* Fe-Ni compound Fe5Ni (Cmmm, No. 65): EAM (force field) atomic volume 12 Å^3/atom
* MgAgAs-type TiPtGe, neutral Ge vacancy defect, 24-atom cell: PBE mean outward relaxation of the nearest neighbours around the defect 0.031 Å, maximum change in position of a host atom 0.033 Å
* perovskite MgGeO3(100) (Pnma, No. 62), 7.7 Å film: rigid-ion Morse (force field) surface formation energy 1.9 J/m²
* niobium tungsten selenide (NbWSe4) (P-6m2, No. 187), neutral Nb vacancy defect, 54-atom cell, from the pure elements: r2SCAN+D3(BJ) E_f 4.9 eV
* WMo3S2Te6 (P-6m2, No. 187), Cl atom occupying a S lattice site, 1 in 6: rev-vdW-DF2 energy of substitution 0.7 eV
* strontium zirconium titanium oxide (Sr2ZrTiO6) (I4/m, No. 87), Ni atom occupying a Ti lattice site, 1 in 4: r2SCAN (remark: doubtful: it includes the strain energy of another functional's geometry) energy of substitution 8.2 eV
* alpha-Ta2C (P-3m1, No. 164), F atom occupying a C lattice site, 1 in 9: PBEsol a 3.102 Å, unit-cell parameter c 4.940 Å, average nearest-neighbor distance at the 6-coordinate dopant site 2.317 Å, change in cell volume per atom 0.722 %
* ZnSiN2(11-20) (P3m1, No. 156), 9.1 Å film: optB88-vdW surface formation energy 1.2 J/m²
* silver hafnium nitride (AgHf2N3) (R-3m, No. 166): PBE (remark: doubtful: it includes the strain energy of another functional's geometry) ΔHf -1.3 eV/atom
* corundum-type In2O3(0001), 9.7 Å film: PBEsol mean nearest-neighbour (NN) spacing 2.082 Å, film thickness (nucleus to nucleus) 7.358 Å, shortest interatomic distance 1.993 Å
* Bi2Sb2STe5 (Pm, No. 6), isolated sheet, 3 layers: HSE06@PBE calculated VBM–CBM gap 0.6 eV
* chalcopyrite CuInSe2(110) (I-42d, No. 122), 8.3 Å film: PBE calculated minimum direct band gap 0.587 eV; vs measured: CuInSe2 (chalcopyrite, I-42d): band gap 1.05 eV (p-type)
* potassium telluride (K2Te) (Fm-3m, No. 225), I atom occupying a Te lattice site, 1 in 8: HSE06 (remark: doubtful) M_tot per cell 1 Bohr magnetons
* cadmium zinc sulfide (CdZnS2) (P3m1, No. 156), (11-20) facet, 7.9 Å film: PBEsol surface formation energy 0.4 J/m²
* In4Se3S (Cm, No. 8), isolated sheet, 2 layers: LDA electron effective mass m* 0.16 m₀
* HfO2, (100) film, about 9 Å thick, with Ti for the outermost Hf: LDA mean nearest-neighbour (NN) spacing 1.964 Å, z_max − z_min of the atomic positions 7.028 Å, substituent–host NN distance in the slab 1.849 Å
* cadmium mercury sulfide (Cd4HgS5) (R3m, No. 160): PBE bulk modulus K 53 GPa
* MgSiO3 (R3c), (11-20) surface, 7.3 Å film: LDA electron affinity χ 3.6 eV
* mercury zinc selenide (HgZnSe2) (P3m1, No. 156): r2SCAN a 4.165 Å, unit-cell parameter c 6.930 Å, volumetric mass density 6.761 g/cc, mean nearest-neighbour (NN) spacing 2.514 Å, shortest interatomic distance 2.450 Å
* Li7AgAuN3 (R3m): PBE volumetric mass density 4.640 g/cc, mean nearest-neighbour (NN) spacing 2.052 Å, a 6.354 Å, unit-cell parameter c 12.14 Å, average nearest-neighbor distance around Ag (CN = 2) 2.086 Å, average nearest-neighbor distance around Au (CN = 2) 2.077 Å
* HfTi2N3 (P-3m1), neutral N vacancy (next to 3 Hf and 3 Ti), 24-atom cell: PBEsol mean outward relaxation of the nearest neighbours around the defect 0.040 Å, maximum change in position of a host atom 0.069 Å
* CoNiGeSi (Pmn2_1, No. 31): PBEsol electronic density of states near the Fermi level (within about 0.2 eV) 0.344 states/eV per atom
* CdMnSe2 (R3m), (11-20) surface, 8.6 Å film: PBEsol net magnetic moment μ 1.2 μ_B/atom
* KMgAs (P63mc), (11-20) surface, 4.5 Å film: HSE06@PBE E_vac − E_VBM 3.4 eV
* SnAu2Ag4In5 (Cm): SCAN (remark: doubtful: it includes the strain energy of another functional's geometry) alloy formation enthalpy from the Cm parent compounds Au3Ag4In5 and Sn3Ag4In5 32.43 meV per atom
* SnCuO2 (P4mm): optB88-vdW+U electronic density of states near the Fermi level (within about 0.2 eV) 0.483 states/eV per atom, average Fermi velocity 3.022 10⁵ m/s
* Mg2SnSiN4 (Pc, No. 7): PET-OMAD-S (machine-learned potential) ΔHf -0.9 eV/atom
* HfTaNbC3 (P3m1): PBEsol ΔHf -0.8 eV/atom
* W-Mo compound WMo3 (R-3m, No. 166), (0001) facet, 3.6 Å film: PBEsol electronic density of states near the Fermi level (within about 0.2 eV) 1.467 states/eV per atom
* Co-Al-Fe compound Co4Al3Fe (Im-3m, No. 229): PBE ΔHf -0.5 eV/atom
* cadmium mercury zinc sulfide (CdHgZnS3) (P3m1, No. 156), Ag atom occupying a Cd lattice site (site 2 of 2), 25% Ag: PBEsol (remark: doubtful) M_tot per cell 0.001 Bohr magnetons, maximum atom-resolved spin moment 0.000 Bohr magnetons
* sodium oxide (Na2O) (Fm-3m, No. 225), (111) facet, 12.8 Å film: LDA electron affinity χ 1.7 eV